Simulation summary

monoclinic HfO2, vacancy on the oxygen sublattice complexed with indium at the hafnium position, on the O site with 3 Hf neighbours at a mean 2.08 Å, net spin 0 μB at charge +1 and 1 μB at charge 0 by r2SCAN (remark: one charge is never the lowest (negative U); the host also self-traps holes; such energies were too low in their lab check) → vertical emission energy if radiative (hole capture at charge 0) 1.62 eV, vertical photoionization energy (hole release from charge +1) 4.24 eV